First-principles data

Compound  Case  Functional  Remark  ΔE_removal at the most favorable site found, with any ligands drawn from the surface [eV]
initially bare 4H-SiC(11-20), after adsorbing 14.9 S per nm²  removal of one surface atom as Si(g), 1.07 nm² cell  RPBE//r2SCAN+rVV10  not checked against measurements; a rebuilt layer, which a real surface needn't reach; an upper bound  4.86
H-adsorbed Ir(111) (θ = 15.7 H/nm², initially adsorbate-free surface)  removal of one surface atom as IrH(g), 0.76 nm² cell  r2SCAN+rVV10  not checked against measurements; an upper bound  8.57
initially clean monoclinic HfO2(-111) with 5.3 HCl per nm² adsorbed  removal of one surface atom as HfCl4(g), 1.31 nm² cell  RPBE//r2SCAN+rVV10  not checked against measurements; a rebuilt layer, which a real surface needn't reach; an upper bound  2.98
initially bare Ru(10-10), after adsorbing 13.1 Br per nm²  removal of one surface atom as RuBr3(g), 0.92 nm² cell  RPBE//r2SCAN+rVV10  not checked against measurements; a rebuilt layer, which a real surface needn't reach; an upper bound; its electronic state is in doubt; r2SCAN+rVV10's magnetism here may be an artefact  1.37
Y2O3(111) (bixbyite phase, hydroxylated, 3.1 μ-OH/nm²) + 1.0 adsorbed HCl/nm²  removal of one surface atom as H2O(g), 1.94 nm² cell  HSE06//r2SCAN+rVV10  not checked against measurements; a rebuilt layer, which a real surface needn't reach; an upper bound  1.73
pristine CoSi2(111) slab with Si-Co-Si trilayer termination after O adsorption at 12.8 per nm²  removal of one surface atom as SiO(g), 1.10 nm² cell  rev-vdW-DF2//r2SCAN+rVV10  not checked against measurements; a rebuilt layer, which a real surface needn't reach; an upper bound  4.40
GaN(0001) at 3 F per 4 top-layer Ga, in which 1.9 N atoms per nm² have each been replaced by 3 F  removal of one surface atom as GaF3(g), 1.05 nm² cell  HSE06//r2SCAN+rVV10  not checked against measurements; an upper bound; the polar slab has an unscreened field  3.74
fluorinated MgO(111), with 13.1 bridging F per nm², after adsorbing 6.6 HF per nm²  removal of one surface atom as MgF2(g), 0.92 nm² cell  RPBE//r2SCAN+rVV10  not checked against measurements; a rebuilt layer, which a real surface needn't reach; an upper bound  3.29
germanium (110) surface, fully hydrogen-terminated with one H per top Ge atom, after adsorbing 1.5 HCl per nm²  removal of one surface atom as GeCl2(g), 1.36 nm² cell  rev-vdW-DF2//r2SCAN+rVV10  not checked against measurements; a rebuilt layer, which a real surface needn't reach; an upper bound  2.78
clean (110) surface of GaAs following HBr adsorption to a coverage of 4.4 molecules/nm²  removal of one surface atom as GaBr3(g), 1.35 nm² cell  RPBE//r2SCAN+rVV10  not checked against measurements; an upper bound  1.77
fluorinated (110) face of rutile-phase GeO2 with, per square nanometer, 5.6 terminal and 5.6 bridging fluorine atoms and an additional 1.9 adsorbed HF  removal of one surface atom as GeF4(g), 1.07 nm² cell  RPBE//r2SCAN+rVV10  not checked against measurements; an upper bound; sensitive to the slab's thickness  -0.11
rearranged form of amorphous SiO2 with free OH, after adsorbing 0.7 HF per nm²  removal of one surface atom as H2O(g), 1.45 nm² cell  RPBE//r2SCAN+rVV10  not checked against measurements; a rebuilt layer, which a real surface needn't reach; an upper bound; one patch of a glass that a learned potential made  4.39